{"formula": "an isolated pair of neutral Ti and Re atoms", "case": "lowest electronic state found, relative to the separate atoms", "xc": "scalar-relativistic PBE0", "remark": "not checked against measurements", "interaction energy (0.3 Å apart) [eV]": 9242.9, "interaction energy (0.35 Å apart) [eV]": 6171.6, "interaction energy (0.4 Å apart) [eV]": 4216.0, "interaction energy (0.45 Å apart) [eV]": 2944.8, "interaction energy (0.5 Å apart) [eV]": 2110.1, "interaction energy (0.6 Å apart) [eV]": 1152.9}
{"formula": "Si–N bond-breaking reaction between HF and Si(NH2)3-NHSi(OH)3 (silicon nitride in the cluster approximation) under aqueous conditions", "case": "3 additional explicit water molecules, 1 M etchant, associative mechanism", "xc": "r²SCAN-D4/SMD//B3LYP-D4", "remark": "this method missed its lab check; probably overstates the barrier, as another protonated group would leave first; ωB97M-V's Si-N barriers are far below those from measured etch rates", "Gibbs energy barrier at 25 °C (largest rise from the reactants or any minimum reached first) [kJ/mol]": 33.7, "log10 of the Eyring rate per bond in s⁻¹ (25 °C, 1 mol/L of etchant)": 6.9}
{"formula": "gaseous AlCl(SH)⁺", "case": "singlet, cation of: chloro(sulfanyl)aluminium", "xc": "ωB97X-D3(BJ)", "Hirshfeld charge on the Al atom [e]": 0.88, "Hirshfeld charge on the Cl atom [e]": -0.01, "Hirshfeld charge on the sulfanyl ligand [e]": 0.13}
{"formula": "amorphous SiO2 with a methylated surface, used as a model of SiOCH, having 2.8 Si-CH3 and 1.4 OH per square nanometer", "case": "(tert-butylimido)tris(dimethylamido)tantalum adsorbed, 1.45 nm² supercell, gas pressure 10 Pa", "xc": "transition-state theory on HSE06-D3(BJ)//r²SCAN+rVV10", "remark": "not checked against measurements; one patch of a glass that a learned potential made; the slab may have a lower form", "log10 of the equilibrium fractional coverage by the intact molecule, ignoring reactions (250 °C)": -8.3}
{"formula": "reaction of Co(tmeda)Cl2* with AlH2* to form Co(tmeda)Cl* and AlH2Cl* on Al/Co-terminated CoAl(110)", "case": "tmeda: tetramethylethylenediamine", "xc": "optB88-vdW//rev-vdW-DF2", "remark": "the same calculation in rev-vdW-DF2 missed its lab check; only an estimate, as no saddle converged; further bonds break past the saddle", "activation barrier from the separately adsorbed reactants [eV]": 0.75}
{"formula": "MoSi2", "sg": "No. 139", "case": "vacancy-mediated migration of W, substitutional on the Mo site, paired with V_Mo", "xc": "optB86b-vdW on r²SCAN geometries", "remark": "not checked against measurements; may not be converged with the cell's size; a structure wasn't relaxed in its final electronic state", "solute-vacancy binding energy (positive if they attract) [eV]": 0.04}
{"formula": "wurtzite OZn", "sg": "No. 186", "case": "Cu(Zn)-H(i) associate, charge 0, atom: O with 3 Zn at 1.94 Å and 1 Cu at 2.28 Å, 2.3 Å from the defect", "xc": "r²SCAN ΔSCF", "remark": "such values missed their lab check", "core-level O 1s binding-energy shift (relative to the perfect crystal) [eV]": -0.61, "initial-state part of the O 1s shift (relative to the perfect crystal) [eV]": -0.44, "final-state (screening) part of the O 1s shift (relative to the perfect crystal) [eV]": -0.17}
{"formula": "the aqueous reaction CH3C(O)OOH + H13FSi9 (SMILES F[Si]12[SiH2][SiH]3[SiH2][SiH]([SiH2][SiH]1[SiH2]3)[SiH2]2) → CH3COOH + H13FOSi9 (SMILES F[Si]12O[SiH2][SiH]3[SiH2][SiH]([SiH2][SiH]1[SiH2]3)[SiH2]2)", "case": "undissociated molecules at 1 mol/L in pure water, no explicit solvent", "xc": "r²SCAN-D4/SMD//B3LYP-D4", "remark": "checked against only a few measurements", "Gibbs energy of reaction at 25 °C [kJ/mol]": -491.6}